{"compound": "RbZnInBr6", "space_group": "P312, no. 149", "method": "r2SCAN+D3(BJ)+SOC", "calculated VBM–CBM gap [eV]": 3.2}
{"compound": "ordered Ga0.4Al0.2In0.4Sb", "space_group": "R3m, no. 160", "method": "HSE06 hybrid DFT", "ΔHf [eV per atom]": -0.2}
{"compound": "ZnN6", "space_group": "P21/c, no. 14", "system": "ε_biax = +2% in the (001) plane", "method": "r2SCAN+D3(BJ)", "volume [Å³/atom]": 14}
{"compound": "Hf3Ir2Cu", "space_group": "P4/mmm, no. 123", "method": "MS-PBEl", "electronic density of states near the Fermi level (within about 0.2 eV) [states/eV per atom]": 0.629}
{"compound": "10H-zinc sulfide", "measured": "ZnS (phase not stated): band gap = 3.68 eV (300 K, direct)", "method": "r2SCAN meta-GGA", "calculated VBM–CBM gap [eV]": 2.7}
{"compound": "TiAuSi2", "space_group": "P4/mmm, no. 123", "method": "DFT (PBEsol)", "electronic density of states near the Fermi level (within about 0.2 eV) [states/eV per atom]": 0.564, "avg. Fermi velocity vF [10⁵ m/s]": 3.922, "directionally averaged bare plasma frequency [eV]": 5.015, "Drude ħω_p (ab-plane component) [eV]": 4.730, "Drude plasma energy ħω_p along the c axis [eV]": 5.540, "orientation-averaged ρλ product [10⁻¹⁶ Ω m²]": 11.83}
{"compound": "MgCuZn2", "space_group": "I-4m2, no. 119", "system": "in the MgAgZn2 lattice", "method": "WC", "electronic density of states near the Fermi level (within about 0.2 eV) [states/eV per atom]": 0.275, "avg. Fermi velocity vF [10⁵ m/s]": 10.34}
{"compound": "rutile VO2", "space_group": "P42/mnm", "method": "r2SCAN meta-GGA", "electronic density of states near the Fermi level (within about 0.2 eV) [states/eV per atom]": 0.457, "degree of spin polarisation around EF [%]": 100, "maximum atom-resolved spin moment [μB]": 0.960}
{"compound": "Ta4ZrNbW2Co4", "space_group": "Amm2, no. 38", "system": "ε_biax = -0.75% in the (001) plane", "method": "r2SCAN+SOC", "electronic density of states near the Fermi level (within about 0.4 eV) [states/eV per atom]": 0.873, "energy difference ΔE with respect to the unstrained lattice [meV per atom]": 1.561, "⟨σ∥⟩ (tension positive) [GPa]": -2.249}
{"compound": "ordered Sr0.5Ca0.5PdSi", "space_group": "P4mm, no. 99", "method": "PET-OMat-S (machine-learned potential)", "ΔHf [eV per atom]": -0.7}
{"compound": "La4S2TeSeH4", "space_group": "C2/m", "system": "-1.5% biaxial strain in the (010) plane", "method": "r2SCAN meta-GGA", "lowest ω_opt(Γ) (< 0 if imaginary) [cm⁻¹]": 84.93, "average ε∞": 7.420, "isotropically averaged refractive index n(λ → ∞)": 2.724}
{"compound": "CaMg3Se4", "space_group": "Cm, no. 8", "system": "under 2 GPa", "method": "TM", "calculated VBM–CBM gap [eV]": 2.1}
{"compound": "ordered CdS0.2Te0.8", "space_group": "R3m, no. 160", "method": "DFT (PBEsol)", "remark": "without LO-TO splitting", "ω_max(Γ) [cm⁻¹]": 265}
{"compound": "ordered Sc0.5Al0.5N", "space_group": "P4/mmm, no. 123", "system": "under 6 GPa", "method": "DFT (PBEsol)", "volume [Å³/atom]": 10}
{"compound": "ordered BeZnSe1.5S0.5", "space_group": "Cm, no. 8", "method": "r2SCAN meta-GGA", "ε(0)": 9}
{"compound": "RbCdBiBr3Cl3", "space_group": "P1", "method": "r2SCAN meta-GGA", "ΔHf [eV per atom]": -1.4}
{"compound": "ordered Cs0.25K0.75HS", "space_group": "R3m, no. 160", "method": "SevenNet-0 (machine-learned potential)", "ΔHf [eV per atom]": -0.8}
{"compound": "cubic antiperovskite Sr3SnO", "method": "r2SCAN meta-GGA", "Hill shear modulus [GPa]": 39.50, "VRH-averaged elastic modulus E [GPa]": 93.31, "elastic tensor component C11 [GPa]": 96.79, "elastic tensor component C12 [GPa]": 24.74, "elastic tensor component C44 [GPa]": 42.01, "max. Γ phonon freq. (computed cell) [cm⁻¹]": 253.2}
{"compound": "In6AlN7", "space_group": "R3m, no. 160", "method": "r2SCAN meta-GGA", "volume [Å³/atom]": 15}
{"compound": "Ti4Rh", "space_group": "R-3m, no. 166", "method": "optB86b-vdW", "calculated VBM–CBM gap [eV]": 0.0}
{"compound": "Hf2N2S", "space_group": "P-3m1, no. 164", "system": "under 4 GPa", "method": "CHGNet 0.3.0 (machine-learned potential)", "volume [Å³/atom]": 14}
{"compound": "Nb2MoNi", "space_group": "P4/mmm, no. 123", "method": "MACE-MPA-0 (machine-learned potential)", "volume [Å³/atom]": 16}
{"compound": "Sc2BiSbO8", "space_group": "Immm", "method": "HISS+SOC", "me* [m_e]": 0.37}
{"compound": "YCo2Ag", "space_group": "P4/mmm, no. 123", "system": "in the ScCo2Ag lattice", "method": "DFT (PBEsol)", "lowest ω_opt(Γ) (< 0 if imaginary) [cm⁻¹]": 118.1}